DFT results

LiCuH in P4/mmm, on the lattice of LiPdH | LDA | density of states N(E) averaged over approximately E<sub>F</sub> ± 0.2 eV 0.233 states/eV per atom | average Fermi velocity 8.620 10⁵ m/s
HfAu4Zn in Cmmm | rMS-RPBEl | density of states N(E) averaged over approximately E<sub>F</sub> ± 0.2 eV 0.360 states/eV per atom
orthorhombic AuPt in Pmmn, no. 59 | r2SCAN | density of states N(E) averaged over approximately E<sub>F</sub> ± 0.2 eV 0.940 states/eV per atom | average Fermi velocity 3.714 10⁵ m/s
cubic CoCu<sub>4</sub>Sn in F-43m, no. 216 | LDA (remark: not the ground state) | density of states N(E) averaged over approximately E<sub>F</sub> ± 0.2 eV 0.871 states/eV per atom | spin polarization P close to the Fermi level -37.13 %